DFT results

| Formula | Space group | Functional | Remark | Result |
|---|---|---|---|---|
| BiSb3Te2Y6 | C2/m | r2SCAN+rVV10 | - | average partial charge on yttrium by Bader partitioning 1.71 e; average partial charge on bismuth by Bader partitioning -1.73 e; average partial charge on antimony by Bader partitioning -1.85 e; average partial charge on tellurium by Bader partitioning -1.48 e |
| B2CrFe | Amm2 | r2SCAN | - | mean ε2 over 800–2500 nm (interband only, no Drude term) 30 |
| Pt4Sn | I4/m | r2SCAN | - | platinum 5d occupation number per atom 9.1; barycentre of the filled part of the Pt 5d band referenced to the Fermi energy -3.27 eV; tin 5s occupation number per atom 1.3; barycentre of the filled part of the Sn 5s band referenced to the Fermi energy -9.00 eV; tin 5p occupation number per atom 2.6; barycentre of the filled part of the Sn 5p band referenced to the Fermi energy -5.05 eV |
| BaCdF8Zn2 | P-1 | r2SCAN | - | electron effective mass at 13° from the normal to the ac plane 0.52 m0; effective mass of electrons at an angle of 5° to the crystallographic a axis 0.55 m0; electron effective mass at 7° from the normal to the ab plane 0.68 m0 |
| Tm2OS2 | P21/c | HSE06 | 4f levels left out | computed direct band gap 3.77 eV |
| Mg3Pd3Sn | Cmmm | r2SCAN | - | average partial charge on magnesium by Bader partitioning 1.55 e; average partial charge on palladium by Bader partitioning -1.53 e; average partial charge on tin by Bader partitioning -0.05 e |
| AuSSe2SrY | Cmcm | r2SCAN | - | m_e* (DOS) 0.34 m0; CB effective density of states at 300 K 5.1e+18 cm⁻³; energy separation between the two lowest conduction bands 0.24 eV; valence-band hole effective mass 0.59 m0; valence band DOS mass 0.69 m0; effective density of states at the valence band edge at 300 K 1.4e+19 cm⁻³ |
| Ag6MgZn2 | C2/c | r2SCAN | - | ΔE_f 0.0 eV/atom |